Computed values

Crystal	Space group	Case	Functional	Remark	Enthalpy relative to the P42/nmc phase [meV atom⁻¹]
TiS2	P63/mmc	at 4 GPa	r2SCAN	doubtful: it includes the strain energy of another functional's geometry	-175.6
hafnium(IV) oxide	No. 61	8 GPa	PBE	-	-21.80
titanium(IV) selenide	No. 29	2 GPa	PBEsol	doubtful: it includes the strain energy of another functional's geometry	-177.7
ZrO2	Pca21	at 7.5 GPa	MACE-MPA-0 (machine-learned potential)	-	-14.76